First-principles data

Formula	Symmetry	Method	r²SCAN+U emission energy E<sub>em</sub> of Mn²⁺ [eV]
rock-salt MgS	Fm-3m	r2SCAN+U, scaled to measurement	1.83